DFT results

compound; symmetry; theory; remark; result
MgAl2S4; Fd-3m; DFT (r2SCAN); -; "mean Bader basin volume (Mg) 6.3 Å³; mean Bader basin volume (Al) 4.7 Å³; mean Bader basin volume (S) 29.1 Å³"
Cs₃B₆H₁₂Se₄Br; P6₃mc; r2SCAN shifted to the HSE06 gap; -; "refractive index at long wavelengths 1.82; electronic permittivity 3.30; refractive index at 589 nm 1.85; birefringence at long wavelengths 0.007; birefringence at 589 nm 0.007; Abbe number 33"
Y₂Cu₃Al₅; Ibam; DFT (r2SCAN); -; "mean Bader basin volume (Y) 16.2 Å³; mean Bader basin volume (Cu) 24.5 Å³; mean Bader basin volume (Al) 13.9 Å³"
Am₂MoN₄; Fddd; DFT (r2SCAN); -; "nearest neighbours (Mo–N) 1.86 Å; nearest neighbours (Am–N) 2.35 Å"
C₁₃H₁₄FIN₂; P1̄; r2SCAN+rVV10; -; "gap slope with pressure -81.5 meV/GPa; calculated gap slope with log volume 0.86 eV; calculated least direct gap slope with log volume 0.78 eV; hydrostatic bulk modulus 10.6 GPa"
FrRuCl6; R-3m; r2SCAN+rVV10; -; distance to the next valence band of its spin 0.01 eV
Sm₂SiO₄Se; Pbcm; DFT (r2SCAN); -; "bulk over shear modulus 1.83; longitudinal sound speed 5.50 km/s; transverse sound speed 3.09 km/s; mean sound speed 3.44 km/s; Debye temperature 416 K; minimum lattice thermal conductivity 1.1 W/(m K)"
Sc₃PtGa₂; P4/mmm; DFT (r2SCAN); metallic, and in good metals electrons carry most of the heat; "bulk over shear modulus 2.22; longitudinal sound speed 4.76 km/s; transverse sound speed 2.53 km/s; mean sound speed 2.82 km/s; Debye temperature 319 K; minimum lattice thermal conductivity 0.78 W/(m K)"